DFT-PBEsol predicts that tantalum molybdenum nitride (TaMoN2) in Imm2 (+1.2% uniaxial strain along [010]) has a density of states within about 0.2 eV of the Fermi energy of 0.403 states/eV per atom, an E_strained − E_unstrained of 3.162 meV atom⁻¹ and a uniaxial stress σ (positive in tension) of 8.313 GPa.

DFT-PBEsol predicts that intermetallic Ti2NbRu3 in P4/mmm has a density of states within about 0.2 eV of the Fermi energy of 0.548 states/eV per atom, an unscreened plasma energy averaged over polarisation directions of 4.130 eV, an in-plane Drude plasma frequency of 4.625 eV, an intraband plasma energy for polarisation parallel to the c axis of 2.894 eV, a ρ_0λ averaged over transport directions of 13.86 10⁻¹⁶ Ω m² and a product of resistivity and electron mean free path in the ab plane of 11.32 10⁻¹⁶ Ω m².

DFT-PBE predicts that MgLuIn3Tl3 in P-4m2 (+1% biaxial strain in the (001) plane) has a density of states within about 0.2 eV of the Fermi energy of 0.571 states/eV per atom, an E_strained − E_unstrained of 0.796 meV atom⁻¹ and an average in-plane normal stress (+ tensile, − compressive) of 0.305 GPa.

DFT-PBE gives titanium tantalum niobium nitride (TiTa2NbN4) in R3m (at 2 GPa) a density of states within about 0.2 eV of the Fermi energy of 0.438 states/eV per atom.

DFT-r2SCAN gives intermetallic Fe6GaBi in P-6m2 (spins ferromagnetic) a density of states within about 0.2 eV of the Fermi energy of 0.517 states/eV per atom, a spin polarisation near the Fermi level of -36.41 % and a largest local magnetic moment (spin contribution) of 2.808 Bohr magnetons.

DFT-PBE gives fcc Cr a density of states within about 0.2 eV of the Fermi energy of 1.857 states/eV per atom, a mean Fermi speed of 3.118 10⁵ m/s and a structural energy difference ΔE relative to the bcc phase of 398.3 meV atom⁻¹.

DFT-PBEsol gives GeSb2Se4 in R-3m a density of states within about 0.2 eV of the Fermi energy of 0.321 states/eV per atom.

DFT-PBE gives CSi3 in P-4m2 a density of states within about 0.2 eV of the Fermi energy of 0.141 states/eV per atom.

DFT-PBEsol predicts that hcp Ru (+0.5% biaxial strain in the (0001) plane) has a density of states within about 0.2 eV of the Fermi energy of 0.773 states/eV per atom, a mean Fermi speed of 6.939 10⁵ m/s, an E_strained − E_unstrained of 1.164 meV atom⁻¹ and an average in-plane normal stress (+ tensile, − compressive) of 3.424 GPa.

DFT-PBE predicts that hafnium niobium silicide (HfNbSi4) in Amm2 has a density of states within about 0.2 eV of the Fermi energy of 0.443 states/eV per atom.

r2SCAN+D3(BJ) predicts that Sn2S2SeTe in P3m1 has a density of states within about 0.2 eV of the Fermi energy of 0.215 states/eV per atom.

DFT-r2SCAN predicts that Bi3Sb2Te5 in R-3m has a density of states within about 0.2 eV of the Fermi energy of 0.540 states/eV per atom.

DFT-PBE predicts that tetragonal rutile VO2 has a density of states within about 0.2 eV of the Fermi energy of 0.512 states/eV per atom, a spin polarisation near the Fermi level of 96.16 % and a largest local magnetic moment (spin contribution) of 0.833 Bohr magnetons.

DFT-PBE gives a 2D slab of Ga2STe2 a density of states within about 0.2 eV of the Fermi energy of 0.350 states/eV per atom.

AM05 gives ZrWC2 in R-3m a density of states within about 0.2 eV of the Fermi energy of 0.283 states/eV per atom and a mean Fermi speed of 6.023 10⁵ m/s.

AM05 predicts that hexagonal close-packed Rh (at 4.5 GPa) has a density of states within about 0.2 eV of the Fermi energy of 1.552 states/eV per atom and a mean Fermi speed of 4.031 10⁵ m/s.

DFT-PBE gives titanium platinum nickel silicide (TiPtNi2Si4) in Pm (+1.6% biaxial strain in the (001) plane) a density of states within about 0.2 eV of the Fermi energy of 0.359 states/eV per atom, an E_strained − E_unstrained of 3.852 meV atom⁻¹ and an average in-plane normal stress (+ tensile, − compressive) of 2.639 GPa.

DFT-PBE gives Cu2CdSiO4 in P-3m1 a density of states within about 0.2 eV of the Fermi energy of 0.456 states/eV per atom.

DFT-PBEsol gives hafnium vanadium nickel silicide (HfVNiSi2) in I-4m2 (on the lattice of HfTiNiSi2) a density of states within about 0.2 eV of the Fermi energy of 0.993 states/eV per atom, a spin polarisation near the Fermi level of -9.18 % and a largest local magnetic moment (spin contribution) of 0.252 Bohr magnetons.

DFT-r2SCAN gives GaBAsSb in Pmm2 (on the lattice of InBAsSb) a density of states within about 0.2 eV of the Fermi energy of 0.425 states/eV per atom and a mean Fermi speed of 6.593 10⁵ m/s.

DFT (LDA) gives intermetallic CuIn2 in I4/mmm a density of states within about 0.2 eV of the Fermi energy of 0.354 states/eV per atom and a mean Fermi speed of 12.28 10⁵ m/s.

DFT-PBE predicts that manganese zinc oxide (Mn3ZnO4) in R-3m has a density of states within about 0.2 eV of the Fermi energy of 0.416 states/eV per atom, a spin polarisation near the Fermi level of 56.72 % and a largest local magnetic moment (spin contribution) of 4.289 Bohr magnetons.

SCAN gives zirconium niobium aluminum carbide (ZrNb3Al2C2) in P3m1 (at 3 GPa) a density of states within about 0.2 eV of the Fermi energy of 0.363 states/eV per atom.

DFT-r2SCAN predicts that potassium iron arsenide (KFe2As2) in I4/mmm (-4.5% uniaxial strain along [110]) has a density of states within about 0.2 eV of the Fermi energy of 0.551 states/eV per atom, a spin polarisation near the Fermi level of 33.94 % and a largest local magnetic moment (spin contribution) of 1.733 Bohr magnetons.